DFT results

CoNi₅Al₂ (I4/mmm) / DFT-PBEsol / V/N 10.9 A^3/atom
Ba2FeTaO6 (Fm-3m) / MACE-MPA-0 (machine-learned potential) (remark: not the ground state) / softest optical mode frequency at q = 0 (negative if unstable) 116.5 cm-1
TiMo₂Al₉ (Fmmm) / DFT-PBEsol / Debye characteristic temperature from elastic data 566.6 K
La4Au2Zn5Ag (Fmm2) / DFT-HSE06 / calculated band gap 0.00 eV
ZrPtO₄ (I4₁md), on the lattice of TiPtO4 / DFT-PBEsol (remark: without LO-TO splitting) / highest optical phonon frequency at Γ 885 cm-1
Ti₆C₅ (C2/m) / DFT-r2SCAN / unit-cell edge length a 5.318 Å / b-axis length 9.181 Å / cell length c 5.312 Å / mass density 4.721 g/cm3 / nearest-neighbor distance averaged over all atoms 2.082 Å / lattice parameter β (conventional cell) 109.6 deg
Sn₂Se₅ (C2/m) / r2SCAN+SOC (remark: doubtful: it includes the strain energy of another functional's geometry) / formation enthalpy -0.13 eV atom⁻¹
In₂GaAlSb₃P (P1) / DFT-PBEsol / bulk modulus K 53 GPa